TaBi2SbO10 (P4mm, no. 99) / MACE-MPA-0 (machine-learned potential) (remark: doubtful: it relaxed to a cell whose proportions differ from the given one's by over 8%; without LO-TO splitting) / top zone-centre optical mode 898 cm⁻¹